Calculated properties

Within ωB97M-V//ωB97X-D3(BJ), the homogeneous gas reaction MoO2I2 + H2O → MoO(OH)2I2 (addition route) is found to have an Eckart tunneling coefficient of the highest-lying transition state at 100 °C of 5.1, an Eckart tunneling coefficient of the highest-lying transition state at 200 °C of 2.5, an Eckart tunneling coefficient of the highest-lying transition state at 300 °C of 1.8 and an Eckart tunneling coefficient of the highest-lying transition state at 400 °C of 1.6.